Compound & Space group & Case & Method & Remark & Minimum B–B nearest-neighbor distance [Å] & d$_{min}$(B–Cu) [Å] & d$_{min}$(B–Al) [Å] & Minimum Cu–Cu nearest-neighbor distance [Å] & d$_{min}$(Cu–Al) [Å] & Minimum Al–Al nearest-neighbor distance [Å] \\
\hline
CuAl$_2$ & I4/mcm & B atoms dispersed at random in the lattice interstices, 2.9 defects per 100 lattice sites & DFT-PBEsol & the interstitials may not be on their most stable site & 3.46 & 2.12 & 2.07 & 2.36 & 2.39 & 2.54 \\